1. dissociative ionisation of gas-phase CHF2CHF2 by electron impact, giving CHF2⁺, neutral CHF2 and 2 outgoing electrons, parent molecule: 1,1,2,2-tetrafluoroethane: B2GP-PLYP-D3(BJ)//ωB97X-D3(BJ) (remark: this method's mean absolute error is over its lab check's limit) thermochemical threshold Eth(0 K) 12.58 eV
2. the aqueous cleavage of the Si-Si bond of SiH(OH)-Si on an edge of a ten-atom cage cut from silicon and capped with H, as on a (100) face (a cluster model of silicon) by F⁻, 3 further explicit waters, etchant at 1 mol/L, associative path: ωB97M-V/SMD//B3LYP-D4 (remark: this method missed its lab check; no saddle was found, so a constrained structure stands in for it) E_elec of the Si–Si cleavage transition state TS2 relative to the sum of the isolated reactant energies -35.6 kJ mol⁻¹
3. beta-Ga2O3 (C2/m, monoclinic), magnesium substitutional on gallium (MgGa), charge state -1, on the octahedral gallium site: r²SCAN Mg displacement from the ideal lattice site 0.01 Å
4. dissociative electron ionisation of an isolated SiH2FCl molecule into SiH2F⁺, atomic chlorine and 2 outgoing electrons: B2GP-PLYP-D3(BJ)//ωB97X-D3(BJ) (remark: not checked against measurements) thermochemical threshold Eth(0 K) 12.85 eV
5. solid Ti(C14H25N2)2(NMe2)2 (C14H25N2 has SMILES CC(=NC1CCCCC1)[N-]C1CCCCC1), crystalline molecular solid of P21 symmetry, 2 formula units per primitive unit cell: PBE0-D4//rev-vdW-DF2 (remark: the same calculation in rev-vdW-DF2 missed its lab check on differences between like compounds) energy of sublimation in the static-lattice approximation 137.3 kJ mol⁻¹, sublimation enthalpy at 298 K from the static energy with a −2RT correction 132.3 kJ mol⁻¹, D4 dispersion correction to the static sublimation energy 166.9 kJ mol⁻¹
6. AlSc (Pm-3m, cubic), oxygen interstitial migration, O2 pressure of 1 bar, dilute limit assumed, compound phases excluded: RPBE + harmonic transition-state theory on rescaled r²SCAN geometries and vibrations (remark: not checked against measurements; beyond the dilute limit, so only a formal value) base-10 logarithm of the permeability in atoms per meter per second at 100 °C 47.9, base-10 logarithm of the permeability in atoms per meter per second at 400 °C 34.6, base-10 logarithm of the permeability in atoms per meter per second at 800 °C 28.5
7. gas-phase reaction BEt3 → BHEt2 + C2H4: transition-state theory on PBE0-D3(BJ)//ωB97M-V (remark: not checked against measurements; the saddle lies below the separated products) log10(k∞/s⁻¹) at 200 °C -3.1, log10(k∞/s⁻¹) at 300 °C -0.3, log10(k∞/s⁻¹) at 400 °C 1.7
8. freestanding (101)-oriented HfO2 thin film 8 cation layers thick, cut from the ferroelectric orthorhombic Pca2_1 phase, c as the polar axis, uptake of 3 HF per surface in a 36 Å² cell: r²SCAN on r²SCAN+rVV10 geometries (remark: not checked against measurements; it may have no barrier to the lower form; sensitive to the arrangement of H; only metastable) electron potential energy in vacuum outside the positive polar surface minus that outside the negative one -2.07 eV